First-principles data

- La2Ni2I in C2/m: r2SCAN density 6.55 g/cm3, E_hull (compound itself excluded from the hull) -67 meV/atom, cohesive energy 4.47 eV atom⁻¹, electronic density of states at the Fermi level N(E_F) 0.54 per eV per atom
- Sb(BO3)(TeO3) in P31c: r²SCAN+rVV10 density 5.29 g/cm3, E_hull (compound itself excluded from the hull) 21 meV/atom, cohesive energy 4.86 eV atom⁻¹
- NaVMoO₆ in #1: r²SCAN+rVV10 density 4.13 g/cm3, E_hull (compound itself excluded from the hull) 58 meV/atom, cohesive energy 5.53 eV atom⁻¹
- TlCuO in #139: r²SCAN+U density 8.34 g/cm3
- MnOsAl₃ in #123: r2SCAN density 7.83 g/cm3, E_hull (compound itself excluded from the hull) 119 meV/atom, cohesive energy 4.82 eV atom⁻¹, electronic density of states at the Fermi level N(E_F) 0.29 per eV per atom
- Ba₃PdO₄ in #139: r²SCAN+rVV10 density 6.78 g/cm3, E_hull (compound itself excluded from the hull) 77 meV/atom, cohesive energy 5.14 eV atom⁻¹
- K₂Au₂Zn in #139: r2SCAN density 5.69 g/cm3, E_hull (compound itself excluded from the hull) 140 meV/atom, cohesive energy 2.17 eV atom⁻¹, electronic density of states at the Fermi level N(E_F) 0.36 per eV per atom
- ReAl₂ in #180: r2SCAN density 9.29 g/cm3, E_hull (compound itself excluded from the hull) 41 meV/atom, cohesive energy 5.24 eV atom⁻¹, electronic density of states at the Fermi level N(E_F) 0.52 per eV per atom
- ReRuOs in #63: r2SCAN density 18.83 g/cm3, E_hull (compound itself excluded from the hull) -3 meV/atom, cohesive energy 7.42 eV atom⁻¹, electronic density of states at the Fermi level N(E_F) 0.61 per eV per atom
- Co3P in Pnma: r2SCAN density 7.99 g/cm3, E_hull (compound itself excluded from the hull) 166 meV/atom, cohesive energy 4.57 eV atom⁻¹, electronic density of states at the Fermi level N(E_F) 0.76 per eV per atom
- LiCu2Si3P3S3 in P31: r²SCAN+rVV10 density 3.16 g/cm3, E_hull (compound itself excluded from the hull) 39 meV/atom, cohesive energy 4.22 eV atom⁻¹
- Sr₂IrO₃ in #71: r2SCAN density 7.60 g/cm3, E_hull (compound itself excluded from the hull) 97 meV/atom, cohesive energy 5.39 eV atom⁻¹
- Mg₇Si₂B₁₀ in #187: r2SCAN density 2.60 g/cm3, E_hull (compound itself excluded from the hull) 77 meV/atom, cohesive energy 4.49 eV atom⁻¹, electronic density of states at the Fermi level N(E_F) 0.20 per eV per atom
- LaAsO in P21/m: r2SCAN density 5.82 g/cm3, E_hull (compound itself excluded from the hull) 4 meV/atom, cohesive energy 5.74 eV atom⁻¹, electronic density of states at the Fermi level N(E_F) 0.10 per eV per atom
- SrPt₂AuB in #99: r2SCAN density 13.31 g/cm3, E_hull (compound itself excluded from the hull) 70 meV/atom, cohesive energy 5.19 eV atom⁻¹, electronic density of states at the Fermi level N(E_F) 0.12 per eV per atom
- Li2Ta3S6 in P63/mcm: r2SCAN density 6.61 g/cm3, E_hull (compound itself excluded from the hull) -14 meV/atom, cohesive energy 5.49 eV atom⁻¹, electronic density of states at the Fermi level N(E_F) 0.27 per eV per atom
- Pt₃S₂ in #166: r²SCAN+rVV10 density 10.08 g/cm3, E_hull (compound itself excluded from the hull) 569 meV/atom, cohesive energy 4.75 eV atom⁻¹, electronic density of states at the Fermi level N(E_F) 0.47 per eV per atom
- AgCdGaTe₃ in #8: r²SCAN+rVV10 density 5.88 g/cm3, E_hull (compound itself excluded from the hull) 22 meV/atom, cohesive energy 2.86 eV atom⁻¹
- Hf4V3C3Cl7F in P3m1: r2SCAN density 6.02 g/cm3, E_hull (compound itself excluded from the hull) 69 meV/atom, cohesive energy 5.66 eV atom⁻¹, electronic density of states at the Fermi level N(E_F) 0.08 per eV per atom
- AuGa2 in Fm-3m: r2SCAN density 9.85 g/cm3, E_hull (compound itself excluded from the hull) -79 meV/atom, cohesive energy 3.26 eV atom⁻¹, electronic density of states at the Fermi level N(E_F) 0.28 per eV per atom
- AlSiS in #166: r²SCAN+D4 density 2.25 g/cm3, E_hull (compound itself excluded from the hull) 23 meV/atom
- Cr₃Rh₂O₁₂ in #60: r²SCAN+U density 3.83 g/cm3
- ordered Ga₀.₂₅Al₀.₇₅N in #31: r2SCAN density 4.03 g/cm3, E_hull (compound itself excluded from the hull) 2 meV/atom, cohesive energy 5.48 eV atom⁻¹
- BaTi₂SnO₆ in #160: r2SCAN density 5.78 g/cm3, E_hull (compound itself excluded from the hull) 78 meV/atom, cohesive energy 6.09 eV atom⁻¹
- CoNi₂ in #71: OFR2 density 9.38 g/cm3, electronic density of states at the Fermi level N(E_F) 0.82 per eV per atom
- Sn₂GeOsS₄ in #1: r2SCAN density 6.05 g/cm3, cohesive energy 4.15 eV atom⁻¹
- lanthanum scandium oxide in #105: r2SCAN density 5.78 g/cm3, E_hull (compound itself excluded from the hull) 31 meV/atom, cohesive energy 7.10 eV atom⁻¹ [lab value: LaScO3 (perovskite, Pnma): density 5.786 g/cm³ (from unit-cell volume)]
- Hf4Al4C5 in P-6m2: r2SCAN density 8.53 g/cm3, E_hull (compound itself excluded from the hull) 64 meV/atom, cohesive energy 6.66 eV atom⁻¹, electronic density of states at the Fermi level N(E_F) 0.17 per eV per atom
- CuAuAs2Te2 in P21/c: r²SCAN+rVV10 density 7.70 g/cm3, E_hull (compound itself excluded from the hull) 29 meV/atom, cohesive energy 3.18 eV atom⁻¹
- In2Ge3SiS2 in P3m1: r²SCAN+rVV10 density 4.64 g/cm3, E_hull (compound itself excluded from the hull) 32 meV/atom, cohesive energy 3.88 eV atom⁻¹
- Ta₄C₃SCl in #160: PBEsol density 11.16 g/cm3, E_hull (compound itself excluded from the hull) 34 meV/atom, electronic density of states at the Fermi level N(E_F) 0.21 per eV per atom
- YNiC₂ in #38: r2SCAN density 5.88 g/cm3, E_hull (compound itself excluded from the hull) -66 meV/atom, cohesive energy 6.43 eV atom⁻¹, electronic density of states at the Fermi level N(E_F) 0.27 per eV per atom